{"formula": "MgCdSSe", "sg": "P3m1", "case": "neutral Cd vacancy, 36-atom cell", "xc": "PBEsol", "mean outward shift of the defect site's first shell of neighbours [Å]": -0.026, "largest shift of a host atom [Å]": 0.095}
{"formula": "stishovite (silica)", "case": "neutral V(Si), 48-atom supercell", "xc": "PBE", "mean outward shift of the defect site's first shell of neighbours [Å]": 0.128, "largest shift of a host atom [Å]": 0.157}
{"formula": "InGaN2", "sg": "P3m1", "case": "neutral N vacancy (site 4 of 8), 48-atom cell", "xc": "PBEsol", "mean outward shift of the defect site's first shell of neighbours [Å]": -0.070, "largest shift of a host atom [Å]": 0.175}
{"formula": "ordered Sn0.5Ge0.5O2", "sg": "No. 65", "case": "neutral V(O) (next to 2 Ge and 1 Sn), 24-atom supercell", "xc": "PBEsol", "mean outward shift of the defect site's first shell of neighbours [Å]": -0.171, "largest shift of a host atom [Å]": 0.762}
{"formula": "Al3NO3", "sg": "No. 166", "case": "neutral V(N), 56-atom supercell", "xc": "PBEsol", "mean outward shift of the defect site's first shell of neighbours [Å]": -0.004, "largest shift of a host atom [Å]": 0.055}
{"formula": "WMo3S5Se3", "sg": "Pm", "case": "neutral Se vacancy (next to 2 Mo and 1 W), 24-atom cell", "xc": "PBE+D3(BJ)", "mean outward shift of the defect site's first shell of neighbours [Å]": -0.049, "largest shift of a host atom [Å]": 0.060}
{"formula": "ordered Mg0.5Cd0.5SnO3", "sg": "No. 146", "case": "neutral V(Sn) (site 2 of 2), 40-atom supercell", "xc": "PBEsol", "mean outward shift of the defect site's first shell of neighbours [Å]": 0.207, "largest shift of a host atom [Å]": 0.281}
{"formula": "ordered In0.25Ga0.75Sb", "sg": "No. 215", "case": "neutral Ga(Sb), 32-atom supercell", "xc": "PBE", "mean outward shift of the defect site's first shell of neighbours [Å]": -0.176, "largest shift of a host atom [Å]": 0.212}
{"formula": "ordered Si0.5Ge0.5", "sg": "No. 44", "case": "neutral V(Si), biaxial ε_∥ = -1% on (001) ≡ {100}_tet, 32 atoms/cell", "xc": "PBEsol", "mean outward shift of the defect site's first shell of neighbours [Å]": -0.261, "largest shift of a host atom [Å]": 0.388}
{"formula": "PTO", "sg": "No. 99", "case": "neutral V(Ti), 30-atom supercell", "xc": "LDA", "mean outward shift of the defect site's first shell of neighbours [Å]": 0.250, "largest shift of a host atom [Å]": 1.196}
{"formula": "W3MoSe8", "sg": "Imm2", "case": "neutral Se vacancy (site 4 of 4), 24-atom cell", "xc": "rVV10", "mean outward shift of the defect site's first shell of neighbours [Å]": -0.061, "largest shift of a host atom [Å]": 0.075}
{"formula": "ordered Sr0.5Ba0.5F2", "sg": "No. 123", "case": "neutral V(F), 24-atom supercell", "xc": "PBEsol", "mean outward shift of the defect site's first shell of neighbours [Å]": 0.004, "largest shift of a host atom [Å]": 0.070}
{"formula": "ordered W0.5Mo0.5STe", "sg": "No. 187", "case": "neutral V(Te), 24-atom supercell", "xc": "PBE+D3(BJ)", "mean outward shift of the defect site's first shell of neighbours [Å]": -0.092, "largest shift of a host atom [Å]": 0.128}
{"formula": "scandium nitride", "sg": "No. 139", "case": "neutral V(N), -3% biaxial strain in the (001) plane, 32-atom supercell", "xc": "PBE", "mean outward shift of the defect site's first shell of neighbours [Å]": 0.062, "largest shift of a host atom [Å]": 0.086}
{"formula": "ScHfSi", "sg": "P63/mmc", "case": "neutral Sc vacancy, 36-atom cell", "xc": "PBEsol", "mean outward shift of the defect site's first shell of neighbours [Å]": -0.165, "largest shift of a host atom [Å]": 0.316}
{"formula": "Al4W", "sg": "No. 1", "case": "neutral V(Al) (site 1 of 7), 30-atom supercell", "xc": "r2SCAN", "mean outward shift of the defect site's first shell of neighbours [Å]": -0.037, "largest shift of a host atom [Å]": 0.259}
{"formula": "Si2GeN4", "sg": "No. 11", "case": "neutral V(Ge), 28-atom supercell", "xc": "r2SCAN", "mean outward shift of the defect site's first shell of neighbours [Å]": 0.081, "largest shift of a host atom [Å]": 0.213}
{"formula": "B1 yttrium antimonide", "case": "neutral V(Y), 32-atom supercell", "xc": "PBEsol", "mean outward shift of the defect site's first shell of neighbours [Å]": -0.043, "largest shift of a host atom [Å]": 0.043}
{"formula": "Ta3Al3N8", "sg": "No. 6", "case": "neutral V(N) (site 8 of 8), 42-atom supercell", "xc": "PBEsol", "mean outward shift of the defect site's first shell of neighbours [Å]": 0.023, "largest shift of a host atom [Å]": 0.254}
{"formula": "alpha-silicon nitride", "case": "neutral V(Si) (site 2 of 2), 28-atom supercell", "xc": "PBEsol", "mean outward shift of the defect site's first shell of neighbours [Å]": 0.114, "largest shift of a host atom [Å]": 0.280}
{"formula": "PdTiGe", "sg": "No. 157", "case": "neutral V(Ge) (next to 6 Pd and 3 Ti), 27-atom supercell", "xc": "PBEsol", "mean outward shift of the defect site's first shell of neighbours [Å]": -0.184, "largest shift of a host atom [Å]": 0.327}
{"formula": "ordered Hf0.5Ti0.5N", "sg": "No. 123", "case": "neutral V(Ti), 32-atom supercell", "xc": "PBEsol", "mean outward shift of the defect site's first shell of neighbours [Å]": 0.091, "largest shift of a host atom [Å]": 0.095}
{"formula": "ordered CdTe0.5Se0.5", "sg": "No. 115", "case": "neutral V(Te), 32-atom supercell", "xc": "r2SCAN", "mean outward shift of the defect site's first shell of neighbours [Å]": -0.140, "largest shift of a host atom [Å]": 0.852}
{"formula": "LaCsS2", "sg": "No. 166", "case": "neutral V(S), biaxial ε_∥ = +2%, (0001) plane in the ordered lattice's basis, cell size 28 atoms", "xc": "PBEsol", "mean outward shift of the defect site's first shell of neighbours [Å]": 0.174, "largest shift of a host atom [Å]": 0.175}